Calculated properties

Compound & System & Method & Remark & Result \\
\hline
Be on BAs(110) & - & r2SCAN meta-GGA & - & interface energy 1.82 J/m² \\
Fm-3m CaS(100) on P21/c Pb2O3(10-1) & - & r²SCAN+rVV10 with HSE06 band edges & - & valence offset (film less substrate) 0.59 eV; conduction offset (film less substrate) 2.00 eV \\
amorphous Ga$_{0.6}$Sc$_{0.4}$O$_{1.5}$ deposited on GaN & - & dielectric-dependent PBE0 & a learned potential made the glass & computed insulator gap 5.351 eV \\
Ca$_{3}$BiN(100) [Pm$\bar{3}$m] with a MoP(10$\bar{1}$0) [P$\bar{6}$m2] overlayer & - & r²SCAN+rVV10 & this method failed a lab check: work of separation & work of separation 1.75 J/m² \\
PbS(111) [Fm$\bar{3}$m] with a Ga$_{2}$O$_{3}$(0001) [R$\bar{3}$c] overlayer & - & r²SCAN+rVV10 & - & work of separation 0.99 J/m²; shortest distance across 2.25 Å; interface dipole 0.04 eV \\
RhSi(110) (FeSi structure)/Ru(0001) interface & - & r²SCAN+rVV10 & this method failed its lab check & work of separation 4.01 J/m²; work of adhesion (at most twice the metal's surface energy) 4.01 J/m²; contact angle 76 degrees \\
amorphous Ga0.9Mg0.1O1.45 on 4H-SiC & - & r2SCAN meta-GGA & a learned potential made the glass & insulator density 4.902 g/cm³; insulator's optical permittivity 3.379 \\
Gd/AlGaSb$_{2}$(110) & - & r2SCAN meta-GGA & - & interface energy -2.31 J/m² \\
amorphous Sc$_{2}$O$_{3}$ deposited on Si$_{3}$Ge & - & r²SCAN with hybrid band edges & a learned potential made the glass; this method failed its lab check & electron barrier 1.84 eV; hole barrier 3.022 eV \\
BaZnO$_{2}$(10$\bar{1}$0) [P3$_{1}$21] with a Mo$_{2}$C(101) [Pbcn] overlayer & - & r²SCAN+rVV10 & - & shortest distance across 1.85 Å; interface dipole 0.34 eV \\
Bi in place of Si at the interface of NiSi(001) on Si(001) & 1.12×10¹⁴ per cm² & HSE06 hybrid DFT & the contact is strongly strained; a lone dopant may differ; an idealized interface; the same calculation in r2SCAN failed its lab check & energy relative to the main interface site (in place of Si, in the interior of Si) 1.47 eV; energy relative to the main interface site (in place of Si, in the third atomic layer of Si) 0.49 eV; energy relative to the main interface site (in place of Si, in the first atomic layer of Si) 0.00 eV; energy relative to the main interface site (in place of Si, in the second atomic layer of NiSi) 0.05 eV; energy relative to the main interface site (in place of Si, in the interior of NiSi) 2.27 eV \\
crystalline MoZrC2 on amorphous Al2O3 with 7 O/nm² between them & - & r2SCAN meta-GGA & a learned potential made the glass; this method failed its lab check & effective work function 4.659 eV \\